Relaxed structures from a DFT study of the ligand transfer F* + TiBr4 → Br* + TiFBr3, which hands Br to a top Ga atom (originally bonded to 3 F and 2 O) on fluorinated β-Ga2O3(010), with 11.6 F per nm²

They can include metastable forms and reference structures, such as a clean host or a free molecule. Learned potentials proposed many of the starting structures, and made any amorphous part.

A slab (4 Br, 32 F, 48 Ga, 56 O and 1 Ti atoms), relaxed in r2SCAN+rVV10 with the first 48 atoms held:
141
Lattice="11.595 0 0 -2.9132 11.8541 0 0 0 27.5" pbc="T T F"
F 0.421 1.846 6.002
F 6.207 1.847 6.006
F 2.45 10.017 6.001
F 8.243 10.016 6
F 1.438 5.93 6.186
F 7.235 5.929 6.186
F 4.337 5.929 6.371
F 10.134 5.93 6.371
Ga 0.072 5.023 7.224
Ga 5.868 5.022 7.224
Ga 2.802 6.839 7.224
Ga 8.6 6.838 7.224
F 1.545 0.019 7.572
F 7.342 0.02 7.572
Ga 1.18 1.976 7.566
Ga 6.975 1.976 7.567
O 1.456 3.825 7.609
F 4.438 3.794 7.647
O 7.253 3.825 7.608
F 10.237 3.793 7.646
O 1.418 8.035 7.608
O 7.216 8.034 7.609
F -1.565 8.067 7.646
F 4.232 8.066 7.645
Ga 1.692 9.885 7.566
Ga 7.489 9.884 7.566
F 1.327 11.842 7.574
F 7.126 11.844 7.573
O 0.003 5.939 8.832
O 2.871 5.923 8.832
O 5.801 5.938 8.832
O 8.669 5.922 8.832
O 2.711 2.022 8.922
O 8.508 2.022 8.923
Ga 2.882 4.02 8.894
Ga 8.68 4.019 8.893
Ga -0.009 7.841 8.893
Ga 5.79 7.84 8.894
O 0.161 9.838 8.921
O 5.959 9.839 8.92
Ga 4.268 1.071 9.055
Ga 10.066 1.071 9.054
O 0.104 1.823 9.086
O 5.9 1.823 9.087
O 2.77 10.037 9.085
O 8.567 10.038 9.085
Ga -1.396 10.79 9.053
Ga 4.402 10.79 9.053
Ga -0.035 4.843 10.313
Ga 5.763 4.85 10.325
Ga 2.906 7.015 10.318
Ga 8.713 7.011 10.32
O 4.157 3.971 10.38
O 9.954 3.966 10.372
O -1.284 7.903 10.372
O 4.516 7.886 10.375
O 1.541 3.848 10.47
O 7.332 3.843 10.47
O 1.339 8.024 10.469
O 7.135 8.005 10.467
O 4.267 0.078 10.611
O 10.064 0.059 10.587
Ga 1.345 1.86 10.562
Ga 7.129 1.853 10.567
Ga 1.53 10.019 10.566
Ga 7.33 10.001 10.558
O -1.39 11.804 10.582
O 4.41 11.798 10.585
O 0.054 5.885 11.84
Ga 2.991 4.079 11.899
Ga 8.771 4.069 11.884
O 5.857 5.85 11.88
O 2.804 5.996 11.861
O 8.605 5.982 11.856
Ga -0.106 7.802 11.889
Ga 5.7 7.768 11.884
O 2.795 2.083 12.001
O 8.587 2.081 11.982
O 0.088 9.793 11.989
O 5.889 9.767 11.979
Ga 10.163 1.081 12.127
O 0.172 1.962 12.077
O 5.968 1.956 12.095
O 2.694 9.928 12.087
O 8.509 9.891 12.071
Ga -1.488 10.782 12.121
Ga 4.318 10.771 12.122
Ga 4.364 1.07 12.189
O 4.172 4.136 13.422
O 10.008 4.109 13.358
Ga 5.828 4.83 13.417
Ga 0.032 4.873 13.361
Ga 2.82 7.034 13.374
Ga 8.618 6.982 13.393
O -1.352 7.746 13.364
O 4.465 7.747 13.355
O 1.585 3.925 13.491
O 7.404 3.904 13.541
O 7.068 7.94 13.519
O 1.255 7.958 13.515
Ga 7.238 9.939 13.548
O 1.464 0.013 13.612
Ga 1.457 1.91 13.557
Ga 7.256 1.893 13.566
Ga 1.44 9.983 13.591
O 4.386 11.846 13.612
O 7.23 11.841 13.613
O 4.338 0.037 13.73
F -0.1 2.143 14.799
F 5.745 2.12 14.825
O 8.687 2.101 14.843
F 0.091 5.947 14.844
O 0.002 9.747 14.843
F 3.014 9.658 14.753
F 8.788 9.706 14.808
O 2.868 2.151 14.871
Ga 8.939 3.948 14.878
Ga 2.983 4.012 14.902
F 5.92 5.945 14.882
F 8.598 5.913 14.885
F 2.834 5.977 14.887
Ga -0.263 7.907 14.872
Ga 5.543 7.886 14.869
O 5.838 9.726 14.856
Ga 10.073 0.903 15.221
Ga -1.391 10.942 15.212
Ga 4.461 10.914 15.215
Ga 4.268 0.987 15.373
F 11.587 0.001 16.075
F 3.03 11.728 16.087
F 4.275 4.163 16.287
F -0.111 11.84 16.269
F 5.849 11.836 16.263
F 9.698 4.093 16.449
F 4.783 7.744 16.441
F -0.948 7.732 16.469
Br 1.474 4.239 17.036
Br 4.696 1.703 17.868
Ti 3.636 3.888 18.163
Br 4.994 5.608 18.887
Br 2.583 3.308 20.173

A slab (4 Br, 32 F, 48 Ga, 56 O and 1 Ti atoms), relaxed in r2SCAN+rVV10 with the first 48 atoms held:
141
Lattice="11.595 0 0 -2.9132 11.8541 0 0 0 27.5" pbc="T T F"
F 0.421 1.846 6.002
F 6.207 1.847 6.006
F 2.45 10.017 6.001
F 8.243 10.016 6
F 1.438 5.93 6.186
F 7.235 5.929 6.186
F 4.337 5.929 6.371
F 10.134 5.93 6.371
Ga 0.072 5.023 7.224
Ga 5.868 5.022 7.224
Ga 2.802 6.839 7.224
Ga 8.6 6.838 7.224
F 1.545 0.019 7.572
F 7.342 0.02 7.572
Ga 1.18 1.976 7.566
Ga 6.975 1.976 7.567
O 1.456 3.825 7.609
F 4.438 3.794 7.647
O 7.253 3.825 7.608
F 10.237 3.793 7.646
O 1.418 8.035 7.608
O 7.216 8.034 7.609
F -1.565 8.067 7.646
F 4.232 8.066 7.645
Ga 1.692 9.885 7.566
Ga 7.489 9.884 7.566
F 1.327 11.842 7.574
F 7.126 11.844 7.573
O 0.003 5.939 8.832
O 2.871 5.923 8.832
O 5.801 5.938 8.832
O 8.669 5.922 8.832
O 2.711 2.022 8.922
O 8.508 2.022 8.923
Ga 2.882 4.02 8.894
Ga 8.68 4.019 8.893
Ga -0.009 7.841 8.893
Ga 5.79 7.84 8.894
O 0.161 9.838 8.921
O 5.959 9.839 8.92
Ga 4.268 1.071 9.055
Ga 10.066 1.071 9.054
O 0.104 1.823 9.086
O 5.9 1.823 9.087
O 2.77 10.037 9.085
O 8.567 10.038 9.085
Ga -1.396 10.79 9.053
Ga 4.402 10.79 9.053
Ga -0.036 4.849 10.319
Ga 5.767 4.841 10.31
Ga 2.907 7.016 10.32
Ga 8.712 7.01 10.323
O 4.162 3.963 10.361
O 9.957 3.968 10.372
O -1.28 7.896 10.376
O 4.512 7.895 10.373
O 1.54 3.845 10.465
O 7.334 3.839 10.472
O 1.342 8.026 10.475
O 7.136 8.009 10.466
O 4.265 0.082 10.618
O 10.067 0.057 10.586
Ga 1.343 1.852 10.562
Ga 7.131 1.85 10.57
Ga 1.531 10.023 10.572
Ga 7.331 10.001 10.558
O -1.391 11.8 10.584
O 4.413 11.796 10.585
O 0.069 5.883 11.849
O 5.865 5.866 11.846
Ga 2.984 4.071 11.86
Ga 8.786 4.064 11.892
O 2.816 5.989 11.862
O 8.607 5.98 11.859
Ga -0.1 7.802 11.895
Ga 5.692 7.777 11.882
O 2.792 2.079 12.008
O 8.593 2.079 11.983
O 0.088 9.79 11.996
O 5.884 9.768 11.982
Ga 10.163 1.078 12.127
O 5.974 1.942 12.098
O 0.171 1.965 12.076
O 2.685 9.949 12.102
O 8.507 9.888 12.073
Ga -1.488 10.779 12.123
Ga 4.316 10.78 12.13
Ga 4.365 1.065 12.208
O 4.24 4.093 13.327
O 10.024 4.118 13.367
Ga 5.877 4.838 13.363
Ga 0.049 4.883 13.383
Ga 2.815 7.013 13.389
Ga 8.619 6.983 13.396
O -1.342 7.725 13.371
O 4.455 7.737 13.36
O 1.609 3.931 13.489
O 7.43 3.901 13.524
O 1.262 7.949 13.529
O 7.064 7.936 13.517
Ga 7.231 9.942 13.548
O 1.457 0.012 13.612
Ga 1.44 1.91 13.564
Ga 7.252 1.893 13.577
Ga 1.441 9.997 13.614
O 4.389 11.848 13.623
O 7.227 11.843 13.614
O 4.322 0.059 13.773
F -0.101 2.148 14.798
F 5.733 2.141 14.82
Ga 3.114 3.979 14.781
F 5.885 5.93 14.834
O -0.005 9.736 14.841
F 3.008 9.663 14.765
F 8.778 9.692 14.802
O 8.684 2.107 14.854
O 2.821 2.175 14.913
Ga 8.954 3.95 14.891
F 0.126 5.935 14.882
F 2.812 5.888 14.886
F 8.581 5.91 14.886
Ga -0.259 7.895 14.883
Ga 5.547 7.886 14.865
O 5.83 9.725 14.853
Ga 10.07 0.905 15.227
Ga -1.408 10.926 15.208
Ga 4.462 10.92 15.232
Ga 4.249 1.01 15.435
F 3.064 11.737 16.113
F 8.652 11.848 16.066
F 4.205 4.179 16.26
F -0.17 11.823 16.269
F 5.859 11.836 16.268
F 9.772 4.102 16.428
F 4.81 7.704 16.441
F -0.996 7.734 16.457
Br 4.498 1.708 17.821
Br 6.816 5.069 17.766
Ti 4.702 4.212 18.225
Br 2.979 5.77 18.485
Br 4.972 3.651 20.488

A slab (4 Br, 32 F, 48 Ga, 56 O and 1 Ti atoms), relaxed in r2SCAN+rVV10 with the first 48 atoms held:
141
Lattice="11.595 0 0 -2.9132 11.8541 0 0 0 27.5" pbc="T T F"
F 0.421 1.846 6.002
F 6.207 1.847 6.006
F 2.45 10.017 6.001
F 8.243 10.016 6
F 1.438 5.93 6.186
F 7.235 5.929 6.186
F 4.337 5.929 6.371
F 10.134 5.93 6.371
Ga 0.072 5.023 7.224
Ga 5.868 5.022 7.224
Ga 2.802 6.839 7.224
Ga 8.6 6.838 7.224
F 1.545 0.019 7.572
F 7.342 0.02 7.572
Ga 1.18 1.976 7.566
Ga 6.975 1.976 7.567
O 1.456 3.825 7.609
F 4.438 3.794 7.647
O 7.253 3.825 7.608
F 10.237 3.793 7.646
O 1.418 8.035 7.608
O 7.216 8.034 7.609
F -1.565 8.067 7.646
F 4.232 8.066 7.645
Ga 1.692 9.885 7.566
Ga 7.489 9.884 7.566
F 1.327 11.842 7.574
F 7.126 11.844 7.573
O 0.003 5.939 8.832
O 2.871 5.923 8.832
O 5.801 5.938 8.832
O 8.669 5.922 8.832
O 2.711 2.022 8.922
O 8.508 2.022 8.923
Ga 2.882 4.02 8.894
Ga 8.68 4.019 8.893
Ga -0.009 7.841 8.893
Ga 5.79 7.84 8.894
O 0.161 9.838 8.921
O 5.959 9.839 8.92
Ga 4.268 1.071 9.055
Ga 10.066 1.071 9.054
O 0.104 1.823 9.086
O 5.9 1.823 9.087
O 2.77 10.037 9.085
O 8.567 10.038 9.085
Ga -1.396 10.79 9.053
Ga 4.402 10.79 9.053
Ga -0.039 4.848 10.319
Ga 5.761 4.842 10.317
Ga 2.909 7.018 10.316
Ga 8.716 7.011 10.32
O 4.155 3.966 10.376
O 9.955 3.961 10.371
O -1.281 7.904 10.372
O 4.518 7.895 10.375
O 7.326 3.831 10.476
O 1.539 3.852 10.465
O 1.346 8.033 10.474
O 7.135 8.004 10.461
O 4.263 0.086 10.62
O 10.065 0.051 10.578
Ga 7.127 1.844 10.575
Ga 1.347 1.864 10.554
Ga 1.533 10.027 10.573
Ga 7.327 9.996 10.551
O -1.393 11.81 10.574
O 4.413 11.789 10.596
O 0.061 5.897 11.84
O 8.61 5.966 11.843
Ga 2.978 4.086 11.89
Ga 8.778 4.052 11.889
O 5.855 5.85 11.866
O 2.82 6.004 11.86
Ga -0.1 7.814 11.891
Ga 5.703 7.766 11.884
O 2.786 2.085 12.001
O 8.585 2.068 11.986
O 0.089 9.802 11.988
O 5.891 9.767 11.987
Ga 10.158 1.071 12.115
O 5.978 1.91 12.118
O 0.155 1.979 12.058
O 8.521 9.874 12.052
O 2.682 9.968 12.111
Ga -1.487 10.788 12.108
Ga 4.323 10.779 12.149
Ga 4.352 1.067 12.211
O 4.213 4.094 13.38
O 10.012 4.128 13.366
Ga 5.853 4.825 13.391
Ga 0.037 4.902 13.376
Ga 2.817 7.046 13.373
Ga 8.633 6.959 13.382
O -1.341 7.73 13.366
O 4.463 7.761 13.359
Ga 1.415 1.936 13.531
O 7.409 3.885 13.54
O 1.597 3.963 13.478
O 7.072 7.898 13.481
O 1.26 7.979 13.521
Ga 7.265 9.914 13.524
O 1.442 0.023 13.589
Ga 7.249 1.866 13.598
Ga 1.438 10.009 13.617
O 7.234 11.826 13.593
O 4.399 11.808 13.684
O 4.303 0.072 13.795
O 8.693 2.094 14.839
F -0.112 2.178 14.786
F 3.011 9.749 14.786
F 8.788 9.666 14.784
O -0.011 9.753 14.835
F 5.749 2.027 14.857
O 2.733 2.207 14.876
Ga 8.938 3.943 14.884
Ga 3.07 4.041 14.864
F 0.092 5.947 14.881
F 5.895 5.907 14.884
F 8.58 5.909 14.883
F 2.76 5.975 14.863
Ga 5.564 7.831 14.866
Ga -0.257 7.907 14.878
O 5.942 9.655 14.877
Ga 10.106 0.919 15.191
Ga 4.611 10.829 15.248
Ga -1.433 10.924 15.178
Ga 4.082 1.086 15.394
F 8.668 11.847 16.037
F 5.983 11.82 16.25
F -0.257 11.851 16.264
F 3.854 4.188 16.419
F 4.717 7.761 16.396
F 9.662 4.092 16.464
F -0.976 7.763 16.465
F 3.465 11.423 16.563
Br 4.691 1.522 17.697
Br 1.404 9.402 18.09
Ti 2.874 11.132 18.481
Br 4.971 10.175 18.862
Br 5.312 0.004 20.651

A molecule (3 Br, 1 F and 1 Ti atoms), relaxed in r2SCAN+rVV10:
5
pbc="F F F"
F -0.628 0.719 -1.581
Ti -0.036 0.042 -0.092
Br 1.003 1.718 1.138
Br -1.824 -0.832 1.109
Br 1.486 -1.647 -0.575

A slab (4 Br, 32 F, 48 Ga, 56 O and 1 Ti atoms), relaxed in r2SCAN+rVV10 with the first 48 atoms held:
141
Lattice="11.595 0 0 -2.9132 11.8541 0 0 0 27.5" pbc="T T F"
F 0.421 1.846 6.002
F 6.207 1.847 6.006
F 2.45 10.017 6.001
F 8.243 10.016 6
F 1.438 5.93 6.186
F 7.235 5.929 6.186
F 4.337 5.929 6.371
F 10.134 5.93 6.371
Ga 0.072 5.023 7.224
Ga 5.868 5.022 7.224
Ga 2.802 6.839 7.224
Ga 8.6 6.838 7.224
F 1.545 0.019 7.572
F 7.342 0.02 7.572
Ga 1.18 1.976 7.566
Ga 6.975 1.976 7.567
O 1.456 3.825 7.609
F 4.438 3.794 7.647
O 7.253 3.825 7.608
F 10.237 3.793 7.646
O 1.418 8.035 7.608
O 7.216 8.034 7.609
F -1.565 8.067 7.646
F 4.232 8.066 7.645
Ga 1.692 9.885 7.566
Ga 7.489 9.884 7.566
F 1.327 11.842 7.574
F 7.126 11.844 7.573
O 0.003 5.939 8.832
O 2.871 5.923 8.832
O 5.801 5.938 8.832
O 8.669 5.922 8.832
O 2.711 2.022 8.922
O 8.508 2.022 8.923
Ga 2.882 4.02 8.894
Ga 8.68 4.019 8.893
Ga -0.009 7.841 8.893
Ga 5.79 7.84 8.894
O 0.161 9.838 8.921
O 5.959 9.839 8.92
Ga 4.268 1.071 9.055
Ga 10.066 1.071 9.054
O 0.104 1.823 9.086
O 5.9 1.823 9.087
O 2.77 10.037 9.085
O 8.567 10.038 9.085
Ga -1.396 10.79 9.053
Ga 4.402 10.79 9.053
Ga -0.035 4.845 10.317
Ga 5.757 4.845 10.319
Ga 2.909 7.02 10.313
Ga 8.707 7.01 10.323
O 4.156 3.959 10.374
O 9.952 3.969 10.375
O -1.284 7.894 10.374
O 4.517 7.894 10.374
O 1.537 3.842 10.467
O 7.332 3.847 10.471
O 1.336 8.019 10.469
O 7.135 8.013 10.466
O 4.26 0.066 10.593
O 10.06 0.059 10.582
Ga 1.345 1.848 10.561
Ga 7.138 1.851 10.564
Ga 1.531 10.01 10.565
Ga 7.334 10.004 10.559
O -1.394 11.791 10.599
O 4.408 11.794 10.595
O 2.819 5.986 11.845
Ga 2.976 4.069 11.889
Ga 8.771 4.08 11.888
O 0.066 5.873 11.853
O 5.863 5.868 11.858
O 8.614 5.997 11.869
Ga -0.113 7.791 11.89
Ga 5.702 7.782 11.886
O 2.785 2.074 11.994
O 8.581 2.085 11.985
O 0.082 9.784 11.998
O 5.882 9.778 11.986
Ga 4.36 1.076 12.145
Ga 10.153 1.086 12.117
O 5.971 1.942 12.085
O 0.171 1.954 12.076
O 2.694 9.924 12.085
O 8.508 9.891 12.073
Ga 4.308 10.783 12.149
Ga -1.49 10.79 12.166
O 4.218 4.118 13.367
O 10.004 4.116 13.364
Ga 0.045 4.849 13.374
Ga 5.854 4.859 13.391
Ga 2.84 7.002 13.365
Ga 8.645 7.014 13.405
O -1.302 7.725 13.402
O 4.466 7.749 13.363
O 1.611 3.926 13.504
O 7.402 3.904 13.529
O 1.286 7.947 13.492
O 7.066 7.933 13.514
Ga 7.228 9.953 13.542
O 10.109 0.005 13.602
Ga 1.428 1.892 13.566
Ga 7.237 1.902 13.571
Ga 1.418 9.968 13.574
O 4.308 0.014 13.661
O -1.468 11.839 13.685
O 4.352 11.851 13.663
F 5.667 2.117 14.787
F -0.126 2.209 14.77
F 2.992 9.744 14.767
F 8.724 9.713 14.783
O 8.654 2.116 14.862
O 2.821 2.153 14.852
Ga 3.119 3.987 14.87
Ga 8.925 3.962 14.881
F 0.046 5.904 14.891
F 2.775 5.936 14.86
F 5.873 5.928 14.886
F 8.549 5.913 14.873
Ga -0.125 7.861 14.882
Ga 5.552 7.88 14.875
O -0.004 9.727 14.874
O 5.839 9.721 14.852
Ga 10.072 0.943 15.204
Ga 4.155 0.951 15.258
Ga -1.448 10.891 15.334
Ga 4.506 10.918 15.266
F 11.535 0.091 16.061
F 2.78 0.062 16.275
F -1.418 7.732 16.264
F 5.924 11.835 16.275
F 3.838 4.125 16.457
F 9.655 4.14 16.461
F 4.796 7.767 16.45
Br 2.885 11.841 16.878
Br 1.359 7.719 17.082
F -1.665 10.03 17.156
Ti -0.771 8.607 17.943
Br 9.551 7.192 19.25
Br 0.295 9.938 19.547

A slab (4 Br, 32 F, 48 Ga, 56 O and 1 Ti atoms), relaxed in r2SCAN+rVV10 with the first 48 atoms held:
141
Lattice="11.595 0 0 -2.9132 11.8541 0 0 0 27.5" pbc="T T F"
F 0.421 1.846 6.002
F 6.207 1.847 6.006
F 2.45 10.017 6.001
F 8.243 10.016 6
F 1.438 5.93 6.186
F 7.235 5.929 6.186
F 4.337 5.929 6.371
F 10.134 5.93 6.371
Ga 0.072 5.023 7.224
Ga 5.868 5.022 7.224
Ga 2.802 6.839 7.224
Ga 8.6 6.838 7.224
F 1.545 0.019 7.572
F 7.342 0.02 7.572
Ga 1.18 1.976 7.566
Ga 6.975 1.976 7.567
O 1.456 3.825 7.609
F 4.438 3.794 7.647
O 7.253 3.825 7.608
F 10.237 3.793 7.646
O 1.418 8.035 7.608
O 7.216 8.034 7.609
F -1.565 8.067 7.646
F 4.232 8.066 7.645
Ga 1.692 9.885 7.566
Ga 7.489 9.884 7.566
F 1.327 11.842 7.574
F 7.126 11.844 7.573
O 0.003 5.939 8.832
O 2.871 5.923 8.832
O 5.801 5.938 8.832
O 8.669 5.922 8.832
O 2.711 2.022 8.922
O 8.508 2.022 8.923
Ga 2.882 4.02 8.894
Ga 8.68 4.019 8.893
Ga -0.009 7.841 8.893
Ga 5.79 7.84 8.894
O 0.161 9.838 8.921
O 5.959 9.839 8.92
Ga 4.268 1.071 9.055
Ga 10.066 1.071 9.054
O 0.104 1.823 9.086
O 5.9 1.823 9.087
O 2.77 10.037 9.085
O 8.567 10.038 9.085
Ga -1.396 10.79 9.053
Ga 4.402 10.79 9.053
Ga -0.036 4.849 10.321
Ga 5.762 4.844 10.317
Ga 2.913 7.014 10.32
Ga 8.707 7.017 10.314
O 4.155 3.968 10.377
O 9.956 3.964 10.371
O -1.282 7.895 10.373
O 4.516 7.898 10.375
O 1.536 3.847 10.469
O 7.334 3.841 10.47
O 1.34 8.015 10.469
O 7.134 8.019 10.467
O 4.263 0.067 10.596
O 10.065 0.07 10.601
Ga 7.138 1.85 10.568
Ga 1.336 1.857 10.561
Ga 1.533 10.01 10.562
Ga 7.325 10.013 10.561
O -1.39 11.802 10.581
O 4.41 11.795 10.592
O 8.607 5.987 11.848
Ga 2.974 4.077 11.89
Ga 8.781 4.069 11.881
O 0.058 5.867 11.864
O 5.855 5.872 11.853
O 2.807 5.991 11.859
Ga -0.099 7.783 11.885
Ga 5.695 7.79 11.89
O 2.789 2.083 11.989
O 8.587 2.075 12.003
O 0.089 9.778 11.983
O 5.883 9.788 11.993
O 5.977 1.934 12.09
O 0.164 1.966 12.079
O 2.7 9.918 12.082
O 8.498 9.909 12.077
Ga -1.484 10.776 12.116
Ga 4.309 10.786 12.144
Ga 4.361 1.077 12.151
Ga 10.159 1.069 12.169
O 4.207 4.114 13.373
O 9.985 4.128 13.382
Ga 0.033 4.853 13.398
Ga 5.834 4.862 13.381
Ga 2.816 7.002 13.391
Ga 8.623 7.02 13.363
O -1.334 7.75 13.357
O 4.454 7.737 13.366
Ga 1.44 1.907 13.548
O 1.605 3.925 13.519
O 7.387 3.91 13.492
O 7.056 7.937 13.498
O 1.265 7.955 13.523
O 1.471 0 13.604
Ga 7.251 1.891 13.583
Ga 1.432 9.957 13.567
Ga 7.239 9.969 13.565
O 4.317 0.007 13.664
O 10.136 0.024 13.69
O 4.361 11.844 13.664
F -0.06 2.148 14.81
F 5.685 2.11 14.782
F 8.796 9.648 14.769
F 3 9.729 14.775
O 2.833 2.137 14.85
O 8.678 2.14 14.889
Ga 3.115 3.981 14.883
Ga 8.812 4.006 14.851
F 2.79 5.935 14.886
F 5.907 5.926 14.876
F 0.116 5.951 14.869
F 8.619 5.961 14.87
Ga -0.259 7.898 14.876
Ga 5.548 7.867 14.872
O 0.018 9.742 14.862
O 5.849 9.702 14.852
Ga -1.401 10.911 15.201
Ga 4.163 0.94 15.268
Ga 10.104 0.972 15.339
Ga 4.506 10.895 15.255
F -2.875 11.759 16.06
F 2.735 0.025 16.276
F 10.048 4.194 16.269
F 5.881 11.789 16.27
F 4.801 7.754 16.449
F 3.843 4.092 16.467
F 7.682 4.147 16.512
F -1.005 7.726 16.451
Br 2.858 11.84 16.874
Ti 8.929 3.764 17.881
Br 10.443 1.866 17.956
Br 9.711 5.547 19.105
Br 7.266 2.856 19.249
